first intermediate in the aqueous cleavage of the Ge-S bond of Ge(OH)3-SGeH3 (a cluster model of sulfur-passivated germanium) by HF, 3 further explicit waters, etchant at 1 mol/L, associative path; at this point: adduct; ωB97M-V/SMD//B3LYP-D4; WBI(Ge–S_leaving): 0.91; IAO net charge q(Ge) of the central atom: 1.53 e; IAO charge on the leaving S: -0.49 e; WBI of the newly formed Ge–F bond: 0.45